Simulation summary

We ran r2SCAN on HfTa2Ga4 (I4/mmm, No. 139) and found that its perceptual lightness L* is 75, its a* value is 6, its b* value is 0.00 and its CIELAB chroma C* is 6.
When YSc5Ni4 (P4/mmm, No. 123) is calculated with r2SCAN, the perceptual lightness L* is 70, the a* value is 5, the b* value is 5 and the CIELAB chroma C* is 7.
We ran r2SCAN on Sc3NiPd (P21/m, No. 11) and found that its perceptual lightness L* is 75, its a* value is 2, its b* value is 9 and its CIELAB chroma C* is 9.
We ran r2SCAN on UIrB3 (P63/mmc, No. 194) and found that its perceptual lightness L* is 77, its a* value is 0.00, its b* value is 1 and its CIELAB chroma C* is 1.
We ran r2SCAN on RuRhInSn (Pmmm, No. 47) and found that its perceptual lightness L* is 76, its a* value is -1, its b* value is 6 and its CIELAB chroma C* is 6.
We ran r2SCAN on Y3Zn2Ga9 (Immm, No. 71) and found that its perceptual lightness L* is 83, its a* value is -1, its b* value is 1 and its CIELAB chroma C* is 1.
We ran r2SCAN+rVV10 on Cu2Sb (dicopper antimonide) (C2/m, No. 12) and found that its perceptual lightness L* is 84, its a* value is 2, its b* value is 5 and its CIELAB chroma C* is 5.
We ran r2SCAN on Mg7Bi (P-6m2, No. 187) and found that its perceptual lightness L* is 93, its a* value is -1, its b* value is 0.00 and its CIELAB chroma C* is 1.
We ran r2SCAN on C14 Laves phase KAu2 and found that its perceptual lightness L* is 67, its a* value is -4, its b* value is -11 and its CIELAB chroma C* is 12.
When Zn5GaAl6 (C2/m, No. 12) is calculated with r2SCAN, the perceptual lightness L* is 93, the a* value is -1, the b* value is -3 and the CIELAB chroma C* is 4.
We ran r2SCAN on Hf6PdGe2 (P-62m) and found that its perceptual lightness L* is 78, its a* value is 2, its b* value is 4 and its CIELAB chroma C* is 4.
We ran r2SCAN on MgIr2O6 (P42/mnm, No. 136) and found that its perceptual lightness L* is 56, its a* value is 5, its b* value is -5 and its CIELAB chroma C* is 7.